Computed values

Compound; Symmetry; Case; Functional; Remark; Result
Al2 Ba3 Ge1 Si1; C2/m; -; PET-OMat-S (machine-learned potential); -; "aggregate shear-wave velocity VS 2.114 km s⁻¹; θD from elastic constants 220.2 K"
Mn1 Pd5 Sb1; P4/mmm; -; LDA; without LO-TO splitting; highest phonon wavenumber at q = 0 (without LO–TO splitting) 236 1/cm
TaFeAs; P-62m; -; PBEsol; without LO-TO splitting; highest phonon wavenumber at q = 0 (without LO–TO splitting) 288 1/cm
Ir3In4; R-3m; -; PET-OMat-S (machine-learned potential); -; E_f -0.11 eV per atom
ordered Y2Hf1.5Zr1.5O9; Cm; 5 GPa; BEEF-vdW; -; hole effective mass mh* harmonically averaged over directions 1.374 m0
Cd1 Cu2 Se4 Si1; I-42m; -; PBEsol; -; "elastic modulus C13 58.53 GPa; elastic modulus C33 84.90 GPa; elastic modulus C44 34.59 GPa; median of the optical transition energies 3.693 eV; Poisson's ratio (Voigt–Reuss–Hill average) 0.339; isotropic aggregate VP 4.334 km s⁻¹"
Al2 As5 B4 Sb1; Cm; -; LDA; -; DOS near EF (about ±0.4 eV) 0.137 states/eV per atom
C1 Si5 Sn4; R3m; 1.5 GPa; LDA; -; DOS near EF (about ±0.2 eV) 0.080 states/eV per atom
ordered PbS0.5Se0.5; -; 2D sheet, in-plane strain: +0.8%, biaxial; LDA; doubtful; effective mass of electrons 0.13 m0
H1 I3; P21/m; 6 GPa; sX-LDA; -; computed Eg (direct) 0.480 eV
Ca1 O2 Ta1; C2/m; lattice parameters set to CaVO2 values; LDA; -; DOS near EF (about ±0.4 eV) 0.362 states/eV per atom
nitronium nitrate (N2O5); P63/mmc; -; SOGGA11; doubtful; hole effective mass mh* harmonically averaged over directions 4.203 m0